First-principles data

crystal, symmetry, case, theory, remark, substitutional energy [eV]
kotulskite (palladium monotelluride), P6_3/mmc, "sodium on the palladium site (Na_{Pd}), 1 in 16", r2SCAN meta-GGA, -, -0.4
ZnHgCdS3, Pmm2, "gallium on the zinc site (Ga_{Zn}) (site 2 of 2), 1 in 4", HSE06 hybrid DFT, doubtful: it includes the strain energy of another functional's geometry, 1.2
Rh5ZrSc4, P4/mmm, "hafnium on the zirconium site (Hf_{Zr}), 1 in 4", r2SCAN meta-GGA, -, -0.2
Pb7S2Se3Te2, P-1, "antimony on the selenium site (Sb_{Se}) (site 1 of 2), 1 in 6", r2SCAN meta-GGA, -, 2.0